Compound  Space group  Method  Result
LaRhS3  Pnma, #62  G0W0 with spin-orbit coupling  calculated energy gap 1.39 eV
Sr15Cu8GaIr8O48  P1, #1  r2SCAN+U  average volume per atom 12.4 Å³ per atom